Within r²SCAN, Au6In5 (C2/m) (under uniaxial strain of -4.5% in the [100] direction, other dimensions fixed) is found to have a D(E) averaged from about 0.4 eV below to about 0.4 eV above E_F of 0.314 states/eV per atom, an E_strain of 22.10 meV/atom and a σ_uniaxial (tensile > 0) of -8.097 GPa.
Within HISS+SOC, Nb2GaC MAX phase (P6_3/mmc) is found to have a mean atomic volume of 14.2 A^3/atom.
TiTa2Se4 (C2/m) was studied in SCAN, where its D(E) averaged from about 0.2 eV below to about 0.2 eV above E_F equals 0.491 states/eV per atom, its spin polarization ratio near the Fermi energy equals 38.15 % and its highest spin moment of any atom equals 1.157 Bohr magnetons.
BaTaO2 (C2/m) was studied in PBEsol (remark: doubtful: it relaxed to a cell whose proportions differ from the given one's by over 8%), where its D(E) averaged from about 0.2 eV below to about 0.2 eV above E_F equals 0.644 states/eV per atom and its average Fermi velocity equals 3.759 10⁵ m/s.
VRu2Ga (P4_2/mmc) was studied in BLYP (remark: doubtful: it includes the strain energy of another functional's geometry), where its configurational energy (Fm-3m ordering taken as zero) equals 53.39 meV/atom.
Within AM05, Nb2Mo5 (I4/mmm) (uniaxial strain ∥ [110]: +1.6%) is found to have a D(E) averaged from about 0.2 eV below to about 0.2 eV above E_F of 0.538 states/eV per atom.
Within r2SCAN+rVV10, ordered Mo0.25W0.75Te2 (Imm2) (biaxially strained by +2% in the (010) plane) is found to have an E_strain of 9.694 meV/atom and a mean biaxial stress (tension positive) of 2.972 GPa.
Within r²SCAN, Co4Ni4N (I4/mmm) (under uniaxial strain of +3.6% in the [001] direction, other dimensions fixed) is found to have a D(E) averaged from about 0.2 eV below to about 0.2 eV above E_F of 0.875 states/eV per atom, a spin polarization ratio near the Fermi energy of -70.73 % and a highest spin moment of any atom of 1.770 Bohr magnetons.